{"formula": "gaseous Mn(OH)(CO)3⁻", "case": "doublet, anion of: tricarbonyl(hydroxo)manganese", "xc": "ωB97X-D3(BJ)", "largest C-Mn-O angle [degrees]": 139}